Computed values

DFT-r2SCAN run on added K atom in organosilicate glass (SiCOH), methyl-to-silicon ratio 2:3, defect charge +1, ensemble average over cells (remark: the glass is a bond-switching model) finished: Q_Bader(K) at the saddle point of the migration path = 0.91 e, net spin moment at the migration saddle point = 0 Bohr magnetons, closest-atom distance from K in the transition-state configuration for migration = 2.55 Å, network deformation energy of the glass in the activated state of the diffusion hop = 0.40 eV
DFT-r2SCAN run on an extra K atom in amorphous Nb2O5, charge +1, mean over cells' lowest sites (remark: a learned potential made the glass) finished: net atomic charge of K from Bader analysis = 0.88 e, net spin moment = 0 Bohr magnetons